First-principles data

tetragonal Y2Pt4AlSi3 (P-4m2, #115) by r2SCAN → Si 3p electron count per atom (filled states) 2.9, E_F-referenced center of mass of the occupied Si 3p partial DOS -4.28 eV
orthorhombic Sc3Nb3Ru10B4 (Amm2, #38) by r2SCAN → B 2p electron count per atom (filled states) 2.4, E_F-referenced center of mass of the occupied B 2p partial DOS -4.00 eV
tetragonal MnFeZnGa (I-4m2, #119) by r2SCAN → Mn 3d electron count per atom (filled states) 5.8, E_F-referenced center of mass of the occupied Mn 3d partial DOS -2.55 eV, Fe 3d electron count per atom (filled states) 6.9, E_F-referenced center of mass of the occupied Fe 3d partial DOS -2.23 eV, Zn 3d electron count per atom (filled states) 9.9, E_F-referenced center of mass of the occupied Zn 3d partial DOS -7.67 eV
tetragonal Y2TiPt4Ge3 (P-4m2, #115) by r2SCAN → Ge 4s electron count per atom (filled states) 1.4, E_F-referenced center of mass of the occupied Ge 4s partial DOS -9.58 eV, Ge 4p electron count per atom (filled states) 3.1, E_F-referenced center of mass of the occupied Ge 4p partial DOS -3.94 eV
monoclinic AgAsO3 (C2/c, #15) by r2SCAN → O 2p electron count per atom (filled states) 5.0, mean energy of the filled oxygen 2p states measured from the valence band edge -4.01 eV
BaPd2Al3 (Cmcm) by r2SCAN → Ba 5p electron count per atom (filled states) 5.9, E_F-referenced center of mass of the occupied Ba 5p partial DOS -13.67 eV, Pd 4d electron count per atom (filled states) 9.3, E_F-referenced center of mass of the occupied Pd 4d partial DOS -3.82 eV, Al 3p electron count per atom (filled states) 2.4, E_F-referenced center of mass of the occupied Al 3p partial DOS -2.85 eV
monoclinic Pd4CuSn (C2/m, #12) by r2SCAN → Pd 4d electron count per atom (filled states) 9.4, E_F-referenced center of mass of the occupied Pd 4d partial DOS -2.76 eV, Cu 3d electron count per atom (filled states) 9.8, E_F-referenced center of mass of the occupied Cu 3d partial DOS -2.41 eV, Sn 5s electron count per atom (filled states) 1.3, E_F-referenced center of mass of the occupied Sn 5s partial DOS -8.26 eV
tetragonal Ba3Sc2O5S (P4/mmm, #123) by r2SCAN → Ba 5p electron count per atom (filled states) 5.9, mean energy of the filled barium 5p states measured from the valence band edge -11.55 eV, Sc 3d electron count per atom (filled states) 1.3, mean energy of the filled scandium 3d states measured from the valence band edge -2.86 eV, O 2p electron count per atom (filled states) 5.2, mean energy of the filled oxygen 2p states measured from the valence band edge -2.36 eV